DFT results

formula & space group & case & theory & remark & result \\
\hline
SiMe3(OMe) adsorbed on bare Si(100), with buckled dimers (p(2×2)) & - & coverage 0.85 per nm², reacted: split into SiC3H9O (on Si) and CH3 (on Si), 1 C-O bond opened & HSE06-D3//r2SCAN+rVV10 & the same calculation in r2SCAN+rVV10 missed its lab check; other products may be lower & reactive adsorption energy from the gas (negative if exothermic) -4.33 eV \\
HfZrO4 & Cmmm & In on Hf's site & hybrid DFT (HSE06) & a lower state may be missing; a charge may not be stable; the carriers may be the host's own; the host's gap may be too narrow; not checked against measurements & transition level above valence band (+1/0) 0.20 eV; transition level below conduction band (+1/0) 5.11 eV \\
gas-phase ligand exchange WH2Cp2 + Zn(C2H5)2 → WH(C2H5)Cp2 + ZnH(C2H5) & - & - & ωB97M-V//ωB97X-D3(BJ) & not checked against measurements; part of the path wasn't followed, so the barrier may be higher & transition-state enthalpy at 298 K (relative to the separated reactants, singlet path) 124.7 kJ/mol \\
phosphorus atom replacing rhodium at the Σ3 [1$\bar{1}$0](111) symmetric tilt grain boundary in RhAl of CsCl type & - & most favorable segregation site, 1 solute per 0.61 nm² & DFT (r2SCAN) & - & shortest P-Rh distance from the solute 2.34 Å; shortest P-Al distance from the solute 2.58 Å; Voronoi volume of the P solute 14.3 Å³ \\
otherwise H-covered 4H-SiC(0001) & - & reaction H2(g) + Cl* → H* + HCl(g) (exchange with a surface group; the two bonds swap partners) at a surface Si atom, a neighbouring Si bears H, 0.98 nm² cell & r2SCAN+rVV10 & - & Bader charge of the reacting Si atom at the transition state 2.80 e; Bader charge of the reacting Cl atom at the transition state -0.58 e \\
an adlayer of cod on Pt(111) & - & 1.69 nm² cell, cod: 1,5-cyclooctadiene & rev-vdW-DF2 & not checked against measurements; lies above a mixture of thinner and denser layers in rev-vdW-DF2 & mean adsorption energy per adsorbate (negative if bound) (2.4 per nm²) -1.91 eV \\
an adlayer of SiCl on Si-terminated MnP-type RhSi(011) (axes b < a < c) & - & 1.58 nm² cell & RPBE//rev-vdW-DF2 & not checked against measurements & mean formation energy per adsorbate (0.6 per nm², against SiH4(g), HCl(g) and H2(g)) -1.18 eV; mean formation energy per adsorbate (2.5 per nm², against SiH4(g), HCl(g) and H2(g)) -1.35 eV; mean formation energy per adsorbate (5.1 per nm², against SiH4(g), HCl(g) and H2(g)) -1.27 eV; mean formation energy per adsorbate (6.3 per nm², against SiH4(g), HCl(g) and H2(g)) -1.09 eV; mean formation energy per adsorbate (7.6 per nm², against SiH4(g), HCl(g) and H2(g)) -0.97 eV; mean formation energy per adsorbate (10.1 per nm², against SiH4(g), HCl(g) and H2(g)) -0.57 eV \\
amorphous SiO2 with 4.1 OH per nm² & - & reaction [C7H17NO2Si]H* + HfCl4 → [C7H17NO2Si]HfCl3* + HCl at a full inhibitor layer of (3-aminopropyl)triethoxysilane (bound by APTES + H* → SiC7H18NO2* + C2H6O; 1.4 per nm²), 1.45 nm² cell & ωB97M-V//r2SCAN+rVV10 & not checked against measurements; from a constrained structure, not a true saddle; one patch of a glass that a learned potential made; the products lie above the transition state; the slab has a lower form & transition-state energy (relative to the separated reactants) 0.46 eV \\
Mo & Im-3m & free-standing 1.73 nm thick (100) film, 11 atomic layers & PBEsol on rescaled r2SCAN geometries & this method missed its lab check on elements' work functions & work function 3.97 eV \\
bare Ru(0001) & - & reaction ethanedithiol → C2H5S2* + H* (by S-H scission; ethanedithiol = 1,2-ethanedithiol), 1.01 nm² cell, gas at 10 Pa & transition-state theory on r2SCAN+rVV10 & this method missed its lab check on sticking probabilities; an upper limit; no saddle was found & log10 of the net rate per site in s⁻¹, ignoring competing reactions (150 °C) 4.4; log10 of the net rate per site in s⁻¹, ignoring competing reactions (250 °C) 4.4; log10 of the net rate per site in s⁻¹, ignoring competing reactions (350 °C) 4.3; log10 of the net rate per site in s⁻¹, ignoring competing reactions (450 °C) 4.3 \\
a-InGaZnO (In:Ga:Zn = 2:1:2) & - & Zn atom (neighbours O at 1.91, 1.99, 1.99 and 2.01 Å; nearest metal Zn at 2.83 Å; 3.65 Å from the defect) at interstitial H (charge +1; as a hydroxyl; nearest metals Zn at 2.5 Å, Zn at 2.5 Å, Zn at 2.5 Å, In at 2.6 Å and In at 2.7 Å) & r2SCAN ΔSCF & not checked against measurements; a learned potential made the glass; the structure isn't a minimum in HSE06; without the cell's charged background, about 0.2 eV higher per unit of positive charge & core-level Zn 2p binding-energy shift (relative to its element's mean in the defect-free film) -0.07 eV \\
gaseous butanethiol (BuSH) & - & C atom (bonded to 2 H, C and S), molecule in vacuo & PBEsol ΔSCF on r2SCAN+rVV10 geometries & - & core-level C 1s binding energy (from the vacuum level, calibrated to one measured line) 291.33 eV; core-level C 1s binding-energy shift (relative to C bonded to 4 H in gaseous CH4) 0.49 eV \\
LaCl$_3$ (bulk) & P63/m & etch reaction LaCl3(s) + 2 iPrOH(g) → LaCl(OiPr)2(g) + 2 HCl(g) & rev-vdW-DF2//r2SCAN+rVV10 & only r2SCAN+rVV10 has a lab check's verdict & overall reaction energy per atom removed 4.01 eV \\
interstitial H in non-crystalline In-Zn oxide of metal ratio In:Zn = 1:1 & - & number of atoms: 162, sample index: 6 & r2SCAN + transition-state theory & a learned potential made the glass; the activation energy is too high, to judge by measurements & activation energy of the defect's diffusivity (charge +1, 100 to 400 °C) 1.02 eV; log10 of the diffusivity's Arrhenius prefactor in cm²/s (charge +1, 100 to 400 °C) -2.7 \\
single Ir adatom at a B-type step on Ir(111) with 50% In in the edge row, at every other site & - & - & transition-state theory on PBEsol with r2SCAN+rVV10's prefactor & the same calculation in r2SCAN+rVV10 missed its lab check on barriers; the adatom is metastable, as it's lower once it enters or rearranges the surface; the added element's arrangement is assumed; the prefactor is assumed, and may be tenfold off & rate per path of descending the step by exchange (25 °C) 1.7e+06 s⁻¹; rate per path of descending the step by exchange (100 °C) 2.9e+07 s⁻¹; rate per path of descending the step by exchange (250 °C) 7.2e+08 s⁻¹; rate per path of descending the step by exchange (400 °C) 4.3e+09 s⁻¹ \\
isolated slab with 6 metal-atom layers built from bulk P42/nmc HfO$_2$ in the (001) orientation & - & Miller indices based on a 3.6 × 3.6 × 5.2 Å unit cell, relaxed in-plane lattice constants, areas taken before relaxation, unpassivated & HSE06 on r2SCAN+rVV10 geometries & not checked against measurements & energy of the crystal that it was cut from relative to the bulk monoclinic (P21/c) phase 154.7 meV per cation \\
Pt$_2$Al$_3$ & No. 164 & orientation-averaged, single crystal, diffuse surface scattering (p = 0) & RPBE + a Boltzmann size-effect model & not checked against measurements; its bulk resistivity comes from a calculation that missed its lab check & square-wire resistivity at 295 K (5 nm wide) 45.8 μΩ cm; square-wire resistivity at 295 K (10 nm wide) 26.7 μΩ cm; square-wire resistivity at 295 K (20 nm wide) 17.0 μΩ cm; square-wire resistivity at 295 K (50 nm wide) 11.0 μΩ cm \\
the gas-phase reaction WCl3(NH2)3 → WCl2(NH2)3 + Cl & - & - & a collision-limit estimate on PBE0-D3(BJ) & not checked against measurements & log10 of an upper bound on the high-pressure rate constant in s⁻¹ (200 °C) -8.1; log10 of an upper bound on the high-pressure rate constant in s⁻¹ (300 °C) -3.7; log10 of an upper bound on the high-pressure rate constant in s⁻¹ (400 °C) -0.6 \\
amorphous Al$_2$O$_3$ film surface with an areal OH density of 7.2/nm² & - & reaction [C5H7O2]* + MoCl5 → Cl* + [C5H7O2]MoCl4* at a full inhibitor layer of acetylacetone (enol) (bound by Hacac + OH* → C5H7O2* + H2O; 3.6 per nm²), less one molecule per cell,, surface cell area 1.11 nm², p = 10 Pa & transition-state theory on optB88-vdW//r2SCAN+rVV10 & not checked against measurements; an unconfirmed saddle; one patch of a glass that a learned potential made; the product can fall back, so it assumes a further step that takes 1 s; the slab has a lower form; with estimated vibrations & log10 of the net rate per site in s⁻¹, ignoring competing reactions (250 °C) -14.4; log10 of the net rate per site in s⁻¹, ignoring competing reactions (400 °C) -14.6; log10 of the net rate per site in s⁻¹, ignoring competing reactions (550 °C) -14.8 \\
melt-quenched amorphous InGaZnO$_4$ (quench rate 270 K/ps) & - & O atom (bonded to 1 In and 2 Ga; 2.52 Å from the defect) at an O vacancy holding one H (charge -1; as H on metal; the missing O was bonded to 1 In, 1 Ga and 1 Zn; nearest metals Zn at 1.5 Å, Ga at 2.0 Å, In at 2.8 Å, In at 3.2 Å and Ga at 3.3 Å) & DFT (r2SCAN) & such values missed their lab check; a learned potential made the glass; it may ionize in a larger cell; metals trap two of the electrons, and in HSE06 such forms are almost never as stable as charge +1 & quadrupole coupling C_Q of ¹⁷O 5.58 MHz; field-gradient asymmetry η 0.76 \\
Ca-doped polar orthorhombic HfO$_2$ (Pca2₁) with Ca on 6.25% of cation sites and charge-compensating vacancies on 3.12% of O sites & - & fully relaxed, single Hf$_{30}$Ca$_2$O$_{62}$ SQS & r2SCAN+rVV10 & - & density 9.967 g/cm³; effective polar phonon frequency 305 cm-1 \\
CH3CH2CH2CH3 adsorbed on Ni(111) & - & - & detailed balance with unit sticking on optB88-vdW//rev-vdW-DF2 & the same calculation in rev-vdW-DF2 missed its lab check on binding energies & log10 of the desorption rate constant in s⁻¹ (200 °C) 9.7; log10 of the desorption rate constant in s⁻¹ (300 °C) 10.7; log10 of the desorption rate constant in s⁻¹ (400 °C) 11.3 \\
amorphous Si$_3$N$_4$, surface groups: 4.3 NH$_2$/nm² + 4.3 NH/nm² & - & reaction N-H* + HfCp(NMe2)3 → N-Hf(C5H5)(NMe2)2* + HNMe2 (HfCp(NMe2)3 = (cyclopentadienyl)tris(dimethylamido)hafnium) at a full inhibitor layer of acetic acid (bound by AcOH + NH2* → C2H3O2* + NH3; 4.3 per nm²), surface cell area 1.16 nm², p = 10 Pa & transition-state theory on optB88-vdW//r2SCAN+rVV10 & not checked against measurements; a spectator ligand has slipped on or left its metal; from a constrained structure, not a true saddle; its edge-sharing tetrahedra may be unusually reactive; one patch of a glass that a learned potential made; the slab has a lower form; with estimated vibrations & log10 of the net rate per site in s⁻¹, ignoring competing reactions (150 °C) -18.8; log10 of the net rate per site in s⁻¹, ignoring competing reactions (250 °C) -16.0; log10 of the net rate per site in s⁻¹, ignoring competing reactions (350 °C) -14.1 \\
acetic acid on the clean RuAl(110) surface & - & coverage 1.00 × 10¹⁴ cm⁻², molecular state & r2SCAN+rVV10 & this method missed its lab check & adsorption energy (negative if bound) -1.07 eV \\